r2SCAN+rVV10 predicts that a C atom (in C11H10Co2O5; bonded to O and Co; one of 4 alike) of the adsorbed product of the step CCTBA → CO* + C11H10Co2O5* (CCTBA dissociates at its Co-C bond) on bare monoclinic HfO2(-111) (coverage 0.76 per nm²) (remark: the product may have lower forms) has a bond length C-O of 1.14 Å, a bond length C-Co of 1.76 Å and a height above the adsorbate-free surface's top heavy atom of 4.6 Å. r2SCAN+rVV10 predicts that a C atom (bonded to O and 2 C; one of 2 alike) of intact adsorbed acetylacetone (enol) on hydroxylated (0001) surface of α-Al2O3 with OH coverages of 5.1 nm⁻² (terminal) and 5.1 nm⁻² (bridging) (adsorption density 0.73 nm⁻²) (remark: a bond of the surface opens) has a bond length C-O of 1.31 Å, a shortest bond length C-C of 1.38 Å, a longest bond length C-C of 1.49 Å and a height above the adsorbate-free surface's top heavy atom of 1.6 Å.